We ran optB88-vdW on rev-vdW-DF2 geometries on an ordered monolayer of the phosphonic acid C11H26NO3P (R-PO(OH)2 → RPO3H* + ½ H2, R = 11-aminoundecyl) on bare Pt(111) (remark: not checked against measurements; a small difference, which magnifies errors) and found that its ΔE_rxn per additional molecule for a coverage change from 3.75 to 4.28 nm⁻² (exothermic if negative) is -1.7 eV.
When an ordered monolayer of the phosphonic acid C7H9O3P (R-PO(OH)2 → RPO3H* + ½ H2, R = benzyl) on unmodified silver (111) is calculated with r²SCAN+rVV10 on rev-vdW-DF2 geometries (remark: not checked against measurements; a small difference, which magnifies errors), the ΔE_rxn per additional molecule for a coverage change from 3.47 to 3.97 nm⁻² (exothermic if negative) is -1.5 eV and the ΔE_rxn per additional molecule for a coverage change from 3.97 to 4.63 nm⁻² (exothermic if negative) is -1.9 eV.
When an ordered monolayer of the phosphonic acid C11H23O3P (R-PO(OH)2 → RPO3H* + H*, R = undec-10-enyl, H* on a surface anion) on pristine m-WO3(001) is calculated with optB88-vdW on rev-vdW-DF2 geometries (remark: not checked against measurements; a small difference, which magnifies errors; at one density or more, protons moved, so the layer isn't quite the equation's product), the ΔE_rxn per additional molecule for a coverage change from 1.84 to 3.69 nm⁻² (exothermic if negative) is -3.2 eV.
When an ordered monolayer of the thiol C2H6S (R-SH → RS* + H*, R = ethyl, H* on a surface anion) on pristine GaN(10-10) is calculated with BEEF-vdW on rev-vdW-DF2 geometries (remark: not checked against measurements; a small difference, which magnifies errors), the ΔE_rxn per additional molecule for a coverage change from 2.43 to 3.04 nm⁻² (exothermic if negative) is -2.6 eV and the ΔE_rxn per additional molecule for a coverage change from 3.04 to 4.06 nm⁻² (exothermic if negative) is -2.4 eV.
We ran rev-vdW-DF2 on an ordered monolayer of the sulfonic acid C6H6O3S (R-SO3H → RSO3* + H*, R = phenyl, H* on a surface anion) on bare β-Ga2O3(010) (remark: not checked against measurements; the uncoated surface has a lower, rebuilt form; a small difference, which magnifies errors) and found that its ΔE_rxn per additional molecule for a coverage change from 1.46 to 2.91 nm⁻² (exothermic if negative) is -2.5 eV and its ΔE_rxn per additional molecule for a coverage change from 2.91 to 4.37 nm⁻² (exothermic if negative) is -2.1 eV.
We ran r²SCAN+rVV10 on rev-vdW-DF2 geometries on an ordered monolayer of the sulfonic acid C18H38O3S (R-SO3H → RSO3* + H*, R = octadecyl, H* on a surface anion) on bare wurtzite ZnO(10-10) (remark: not checked against measurements; a small difference, which magnifies errors) and found that its ΔE_rxn per additional molecule for a coverage change from 2.39 to 2.98 nm⁻² (exothermic if negative) is -4.2 eV and its ΔE_rxn per additional molecule for a coverage change from 2.98 to 3.98 nm⁻² (exothermic if negative) is -3.9 eV.
We ran optB88-vdW on rev-vdW-DF2 geometries on an ordered monolayer of the phosphonic acid C11H25O3P (R-PO(OH)2 → RPO3H* + ½ H2, R = undecyl) on unmodified iridium (111) (remark: not checked against measurements; a thicker slab probably binds a little more strongly; a small difference, which magnifies errors) and found that its ΔE_rxn per additional molecule for a coverage change from 3.93 to 4.49 nm⁻² (exothermic if negative) is -2.7 eV and its ΔE_rxn per additional molecule for a coverage change from 4.49 to 5.24 nm⁻² (exothermic if negative) is -1.8 eV.
We ran BEEF-vdW on rev-vdW-DF2 geometries on an ordered monolayer of the alcohol C12H26O (R-OH → RO* + H*, R = dodecyl, H* on a surface anion) on clean rutile GeO2(110) slab (remark: not checked against measurements; sensitive to the slab's thickness; a small difference, which magnifies errors; at one density or more, protons moved, so the layer isn't quite the equation's product) and found that its ΔE_rxn per additional molecule for a coverage change from 2.80 to 3.74 nm⁻² (exothermic if negative) is -1.9 eV and its ΔE_rxn per additional molecule for a coverage change from 3.74 to 4.20 nm⁻² (exothermic if negative) is 1.1 eV.
When an ordered monolayer of the alkyne C20H38 (Ge-H* + R-C≡CH → Ge-CH=CHR*, R = octadecyl) on Ge(111) with a full monolayer of atomic H in atop positions is calculated with rev-vdW-DF2 (remark: not checked against measurements; a small difference, which magnifies errors), the ΔE_rxn per additional molecule for a coverage change from 3.61 to 4.81 nm⁻² (exothermic if negative) is -3.7 eV.
When an ordered monolayer of the phosphonic acid C10H6F17O3P (R-PO(OH)2 → RPO3H* + H*, R = 1H,1H,2H,2H-perfluorodecyl, H* on a surface anion) on pristine MgO(100) is calculated with optB88-vdW on rev-vdW-DF2 geometries (remark: not checked against measurements; a small difference, which magnifies errors), the ΔE_rxn per additional molecule for a coverage change from 2.84 to 3.25 nm⁻² (exothermic if negative) is -5.4 eV.
We ran optB88-vdW on rev-vdW-DF2 geometries on an ordered monolayer of the carboxylic acid C7HF5O2 (R-COOH → RCOO* + ½ H2, R = pentafluorophenyl) on bare Cu(100) (remark: not checked against measurements; a small difference, which magnifies errors) and found that its ΔE_rxn per additional molecule for a coverage change from 2.63 to 3.16 nm⁻² (exothermic if negative) is -1.9 eV and its ΔE_rxn per additional molecule for a coverage change from 3.16 to 3.94 nm⁻² (exothermic if negative) is -1.8 eV.
We ran r²SCAN+rVV10 on rev-vdW-DF2 geometries on an ordered monolayer of the sulfonic acid C10H5F17O3S (R-SO3H → RSO3* + ½ H2, R = 1H,1H,2H,2H-perfluorodecyl) on unmodified cobalt (0001) (remark: not checked against measurements; a small difference, which magnifies errors) and found that its ΔE_rxn per additional molecule for a coverage change from 2.72 to 3.17 nm⁻² (exothermic if negative) is -2.7 eV and its ΔE_rxn per additional molecule for a coverage change from 3.17 to 3.81 nm⁻² (exothermic if negative) is -2.9 eV.
When an ordered monolayer of the carboxylic acid C11H5F17O2 (R-COOH → RCOO* + ½ H2, R = 1H,1H,2H,2H-perfluorodecyl) on bare CoSi2(111), ending in a Si-Co-Si trilayer is calculated with r²SCAN+rVV10 on rev-vdW-DF2 geometries (remark: not checked against measurements; a small difference, which magnifies errors), the ΔE_rxn per additional molecule for a coverage change from 2.34 to 2.73 nm⁻² (exothermic if negative) is -1.2 eV and the ΔE_rxn per additional molecule for a coverage change from 2.73 to 3.28 nm⁻² (exothermic if negative) is -3.1 eV.
When an ordered monolayer of the phosphonic acid C4H11O3P (R-PO(OH)2 → RPO3* + H2, R = butyl) on unmodified tantalum (110) is calculated with optB88-vdW on rev-vdW-DF2 geometries (remark: not checked against measurements; a small difference, which magnifies errors), the ΔE_rxn per additional molecule for a coverage change from 3.72 to 4.35 nm⁻² (exothermic if negative) is -3.2 eV and the ΔE_rxn per additional molecule for a coverage change from 4.35 to 5.21 nm⁻² (exothermic if negative) is -2.3 eV.
When an ordered monolayer of the phosphonic acid C10H6F17O3P (R-PO(OH)2 → RPO3H* + H*, R = 1H,1H,2H,2H-perfluorodecyl, H* on a surface anion) on clean rutile SnO2(110) slab is calculated with r²SCAN+rVV10 on rev-vdW-DF2 geometries (remark: not checked against measurements; sensitive to the slab's thickness; a small difference, which magnifies errors; at one density or more, protons moved, so the layer isn't quite the equation's product), the ΔE_rxn per additional molecule for a coverage change from 1.86 to 2.33 nm⁻² (exothermic if negative) is -4.8 eV.
We ran optB88-vdW on rev-vdW-DF2 geometries on an ordered monolayer of the sulfonic acid C8H18O3S (R-SO3H → RSO3* + ½ H2, R = octyl) on bare NiAl(110) (remark: not checked against measurements; a small difference, which magnifies errors) and found that its ΔE_rxn per additional molecule for a coverage change from 3.46 to 4.33 nm⁻² (exothermic if negative) is -2.9 eV.
When an ordered monolayer of the amine C8H19N (R-NH2 → RNH2*, R = octyl) on bare θ-TaN(0001), ending in Ta is calculated with BEEF-vdW on rev-vdW-DF2 geometries (remark: not checked against measurements; the uncoated surface has a lower, rebuilt form; a small difference, which magnifies errors), the ΔE_rxn per additional molecule for a coverage change from 3.84 to 4.48 nm⁻² (exothermic if negative) is -1.6 eV and the ΔE_rxn per additional molecule for a coverage change from 4.48 to 5.38 nm⁻² (exothermic if negative) is 0.4 eV.
When an ordered monolayer of the carboxylic acid C13H26O2 (R-COOH → RCOO* + H*, R = dodecyl, H* on a surface anion) on pristine AlN(10-10) is calculated with rev-vdW-DF2 (remark: not checked against measurements; a small difference, which magnifies errors), the ΔE_rxn per additional molecule for a coverage change from 2.59 to 3.24 nm⁻² (exothermic if negative) is -5.8 eV and the ΔE_rxn per additional molecule for a coverage change from 3.24 to 4.32 nm⁻² (exothermic if negative) is -3.2 eV.
We ran optB88-vdW on rev-vdW-DF2 geometries on an ordered monolayer of the carboxylic acid C7HF5O2 (R-COOH → RCOO* + ½ H2, R = pentafluorophenyl) on bare Rh(111) (remark: not checked against measurements; a small difference, which magnifies errors) and found that its ΔE_rxn per additional molecule for a coverage change from 2.68 to 3.22 nm⁻² (exothermic if negative) is -2.3 eV and its ΔE_rxn per additional molecule for a coverage change from 3.22 to 4.02 nm⁻² (exothermic if negative) is -2.3 eV.
We ran r²SCAN+rVV10 on rev-vdW-DF2 geometries on an ordered monolayer of the phosphonic acid C11H25O3P (R-PO(OH)2 → RPO3H* + ½ H2, R = undecyl) on pristine RuAl(110) (remark: not checked against measurements; r2SCAN+rVV10's magnetism here may be an artefact; a small difference, which magnifies errors) and found that its ΔE_rxn per additional molecule for a coverage change from 3.19 to 3.99 nm⁻² (exothermic if negative) is -2.8 eV.
We ran optB88-vdW on rev-vdW-DF2 geometries on an ordered monolayer of the carboxylic acid C13H26O2 (R-COOH → RCOO* + ½ H2, R = dodecyl) on bare Ti(0001) (remark: not checked against measurements; r2SCAN+rVV10's magnetism here may be an artefact; a small difference, which magnifies errors; at one density or more, a carboxylate has bent over, and binds through its carbon too; at one density or more, without spin, though the layer may be magnetic) and found that its ΔE_rxn per additional molecule for a coverage change from 3.85 to 4.49 nm⁻² (exothermic if negative) is -6.4 eV and its ΔE_rxn per additional molecule for a coverage change from 4.49 to 5.39 nm⁻² (exothermic if negative) is -4.3 eV.
We ran rev-vdW-DF2 on an ordered monolayer of the amine C18H39N (R-NH2 → RNH2*, R = octadecyl) on clean rutile TiO2(110) slab (remark: not checked against measurements; sensitive to the slab's thickness; a small difference, which magnifies errors; at one density or more, not every molecule is bonded to the surface) and found that its ΔE_rxn per additional molecule for a coverage change from 3.49 to 5.23 nm⁻² (exothermic if negative) is -2.0 eV.
We ran optB88-vdW on rev-vdW-DF2 geometries on an ordered monolayer of the carboxylic acid C7H5F9O2 (R-COOH → RCOO* + H*, R = 1H,1H,2H,2H-perfluorohexyl, H* on a surface anion) on pristine m-HfO2(-111) (remark: not checked against measurements; a small difference, which magnifies errors) and found that its ΔE_rxn per additional molecule for a coverage change from 2.29 to 3.44 nm⁻² (exothermic if negative) is -2.5 eV.
We ran BEEF-vdW on rev-vdW-DF2 geometries on an ordered monolayer of the alcohol C8H18O (R-OH → RO* + ½ H2, R = octyl) on unmodified aluminum (111) (remark: not checked against measurements; a thicker slab binds a little more weakly; a small difference, which magnifies errors) and found that its ΔE_rxn per additional molecule for a coverage change from 3.63 to 4.15 nm⁻² (exothermic if negative) is -0.1 eV and its ΔE_rxn per additional molecule for a coverage change from 4.15 to 4.84 nm⁻² (exothermic if negative) is -1.0 eV.